Simulation summary

formula, symmetry, system, functional, remark, result
SiC (silicon carbide), P63mc, "slip by 1/3[1-100] on the (0001) plane, glide set", LDA on r2SCAN geometries, not checked against measurements, "unstable stacking energy, atoms relaxed only perpendicular to the fault plane 3083 mJ/m²; generalised stacking fault energy at complete slip, with relaxation restricted to the normal direction -39.6 mJ/m²"
melt-quenched amorphous InGaZnO4 (quench rate 270 K/ps), -, "Ga atom (bonded to 4 O at 1.82 to 1.89 Å) (the 2nd highest in coupling of 3 such), undefected host, quenched structure no. 6", HSE06 on r2SCAN geometries, such values missed their lab check; a learned potential made the glass, ⁷¹Ga quadrupolar coupling constant C_Q 19.3 MHz